Computed values

compound & system & method & remark & Ga 2p core-level shift relative to the same site in the perfect crystal [eV] & Ga 2p core-level binding energy shift relative to the average over Ga sites in the perfect crystal [eV] \\
\hline
monoclinic Ga₂O₃ & C interstitial defect, charge 0, on the O site with 3 Ga at 1.84 to 1.94 Å, atom: Ga with 1 C at 1.97 Å and 5 O at 1.97 to 2.23 Å, 2.0 Å from the defect & HSE06 ΔSCF on r2SCAN geometries & such values missed their lab check, which had only other elements & -0.43 & -0.48 \\